{"compound": "BeTi8Sn7F48", "space_group": "Fm-3m", "method": "PBE0", "net magnetic moment [μB/atom]": 0.00}
{"compound": "FeSi-type RuGe", "method": "HSE06 hybrid DFT", "net magnetic moment [μB/atom]": 0.00}
{"compound": "Nb3GaC2", "space_group": "P63/mmc", "method": "r2SCAN meta-GGA", "net magnetic moment [μB/atom]": 0.00}
{"compound": "Ni7PtSi8", "space_group": "P-1", "method": "r2SCAN+rVV10", "net magnetic moment [μB/atom]": 0.00}
{"compound": "NiZnGa", "space_group": "P4/nmm", "method": "r2SCAN+rVV10", "net magnetic moment [μB/atom]": 0.00}
{"compound": "Ca47FeSn16O16", "space_group": "Cm", "method": "r2SCAN meta-GGA", "remark": "the magnetic order is undecided", "net magnetic moment [μB/atom]": 0.00}
{"compound": "Mg6SnO8", "space_group": "Fm-3m", "method": "r2SCAN meta-GGA", "net magnetic moment [μB/atom]": 0.00}
{"compound": "PrAl2Si2", "space_group": "P-3m1", "method": "DFT (PBEsol)", "remark": "4f moments left out", "net magnetic moment [μB/atom]": 0.00}
{"compound": "Ti2W2C3", "space_group": "C2/m", "method": "r2SCAN meta-GGA", "net magnetic moment [μB/atom]": 0.00}
{"compound": "SrPd5Sn3", "space_group": "Pnma", "method": "DFT (PBEsol)", "net magnetic moment [μB/atom]": 0.00}
{"compound": "Nd3SbO7", "space_group": "Cmcm", "method": "r2SCAN meta-GGA", "remark": "4f moments left out", "net magnetic moment [μB/atom]": 0.00}
{"compound": "PbMg3Cd8Zn4Te16", "space_group": "I-4", "method": "HSEsol", "net magnetic moment [μB/atom]": 0.00}
{"compound": "BiTeSe3", "space_group": "P21/m", "method": "r2SCAN+rVV10", "net magnetic moment [μB/atom]": 0.00}
{"compound": "X1-La2SiO5", "method": "r2SCAN meta-GGA", "net magnetic moment [μB/atom]": 0.00}
{"compound": "Ca15PbBi32O64", "space_group": "C2/m", "method": "r2SCAN+rVV10", "net magnetic moment [μB/atom]": 0.00}
{"compound": "AuCd3", "space_group": "P63cm", "method": "r2SCAN+rVV10", "net magnetic moment [μB/atom]": 0.00}
{"compound": "CsAuSiSe3", "space_group": "C2/m", "method": "r2SCAN+rVV10", "net magnetic moment [μB/atom]": 0.00}
{"compound": "V12CuGe3", "space_group": "Pmmm", "method": "r2SCAN meta-GGA", "net magnetic moment [μB/atom]": 0.00}
{"compound": "Ag7PbCr8Zr8S32", "space_group": "Fmm2", "method": "r2SCAN meta-GGA", "remark": "the magnetic order is undecided", "net magnetic moment [μB/atom]": 0.01}
{"compound": "Nb4VS8", "space_group": "P63/mmc", "method": "r2SCAN meta-GGA", "remark": "the magnetic order is undecided", "net magnetic moment [μB/atom]": 0.14}
{"compound": "BaNd2S4", "space_group": "Pnma", "method": "HSE06 hybrid DFT", "remark": "4f moments left out", "net magnetic moment [μB/atom]": 0.00}
{"compound": "NiGeTeO6", "space_group": "P312", "method": "HSE06 hybrid DFT", "net magnetic moment [μB/atom]": 0.00}
{"compound": "AlSiCN", "space_group": "P3m1", "method": "r2SCAN+rVV10", "net magnetic moment [μB/atom]": 0.00}
{"compound": "Tl8MgSn7P8S32", "space_group": "P1", "method": "HSEsol", "net magnetic moment [μB/atom]": 0.00}